| compound | case | method | remark | pKa (25 °C) |
|---|---|---|---|---|
| [Pt(C3H3O4)(H2O)3]⁺ = [Pt(C3H2O4)(H2O)2] + H2O + H⁺ (aqueous) | ligand, in any protonation state: malonate | PBE0-D3(BJ)/SMD//B3LYP-D4 with 12 explicit outer waters | the same calculation in ωB97M-V/SMD missed its lab check; the method's mean absolute error on like measurements is 2.2 log units | -2.2 |